Calculated properties

- a-SiO2–Re3Pt interface: r2SCAN with HSE06 band edges (remark: a learned potential made the glass; doubtful) hole barrier 4.78 eV
- Nb3Ni on amorphous Al2O3: r2SCAN with HSE06 band edges (remark: a learned potential made the glass; doubtful) hole barrier 4.484 eV
- a-HfO2–crystalline Cr3Zr interface, with 7 O/nm² at the interface: r2SCAN with HSE06 band edges (remark: a learned potential made the glass; doubtful) hole barrier 4.266 eV
- a-Mg0.6Sr0.4O/4H-SiC stack: r2SCAN with hybrid band edges (remark: a learned potential made the glass) hole barrier 2.009 eV
- TaN(10-10) (P-6m2) on tetragonal Bi2O2Te(112): r2SCAN+rVV10 with HSE06 band edges (remark: this method failed a lab check: a barrier's change between two metals on one substrate) hole barrier 0.05 eV
- a-HfO2–crystalline Pt3Al interface, with 2 O/nm² at the interface: r2SCAN with HSE06 band edges (remark: a learned potential made the glass; doubtful) hole barrier 2.727 eV
- a-HfO2–largely disordered Ba3Ru interface, with 2 O/nm² at the interface: r2SCAN with HSE06 band edges (remark: a learned potential made the glass; doubtful) hole barrier 4.623 eV
- a-HfO2–largely disordered HfY interface, with 7 O/nm² at the interface: r2SCAN with HSE06 band edges (remark: a learned potential made the glass; doubtful) hole barrier 4.627 eV
- amorphous Dy2Sr2O5 on GaN: r2SCAN with hybrid band edges (remark: a learned potential made the glass; 4f levels left out) hole barrier 0.598 eV
- a-Al2O3–crystalline Hf3Nb interface, with 4.5 O/nm² at the interface: r2SCAN with HSE06 band edges (remark: a learned potential made the glass; doubtful) hole barrier 4.714 eV
- largely disordered MgY on amorphous Al2O3 with 4.5 O/nm² between them: r2SCAN with HSE06 band edges (remark: a learned potential made the glass; doubtful) hole barrier 5.359 eV
- a-Hf0.9Si0.1O2/Si(100) stack: r2SCAN with dielectric-dependent hybrid r2SCAN band edges (remark: a learned potential made the glass; this method failed its lab check) hole barrier 3.77 eV, photoemission threshold 2.79 eV
- a-Hf0.6Be0.4O1.6/GaN stack: r2SCAN with hybrid band edges (remark: a learned potential made the glass) hole barrier 1.212 eV
- a-BeO/GaN stack: r2SCAN with hybrid band edges (remark: a learned potential made the glass) hole barrier 2.047 eV
- amorphous Ti0.7Sm0.3O1.85 on 4H-SiC: r2SCAN with hybrid band edges (remark: a learned potential made the glass; 4f levels left out) hole barrier 1.997 eV
- a-ZrO2–largely disordered Ca3Mo interface: r2SCAN with HSE06 band edges (remark: a learned potential made the glass; doubtful) hole barrier 4.363 eV
- a-Al2O3–HfRu interface: r2SCAN with HSE06 band edges (remark: a learned potential made the glass; doubtful) hole barrier 4.731 eV
- NiTa on amorphous ZrO2: r2SCAN with HSE06 band edges (remark: a learned potential made the glass; doubtful) hole barrier 3.932 eV
- a-Si3N4/Si(100) stack: r2SCAN with HSE06 band edges (remark: this method missed its lab check) hole barrier 1.69 eV, photoemission threshold 2.08 eV; vs observed: the interface of Si with Si3N4 (amorphous): valence band offset 2 eV (Si's edge is the higher, film, approximate)
- amorphous In0.8Hf0.2O1.6 on GaN: r2SCAN with hybrid band edges (remark: a learned potential made the glass) hole barrier 1.247 eV
- P-3m1 ZrTe2(0001) on Pnnm Bi2O2S(021): r2SCAN+rVV10 with HSE06 band edges (remark: this method failed a lab check: a barrier's change between two metals on one substrate) hole barrier 0.49 eV
- a-ZrO2–crystalline NbTaC2 interface, with 7 O/nm² at the interface: r2SCAN with HSE06 band edges (remark: a learned potential made the glass; doubtful) hole barrier 3.875 eV
- cubic Rh(110) on cubic Bi4Si3O12(110): r2SCAN+rVV10 with HSE06 band edges (remark: this method failed a lab check: a barrier's change between two metals on one substrate) hole barrier 2.52 eV
- largely disordered Re3Ca on amorphous Al2O3 with 4.5 O/nm² between them: r2SCAN with HSE06 band edges (remark: a learned potential made the glass; doubtful) hole barrier 4.917 eV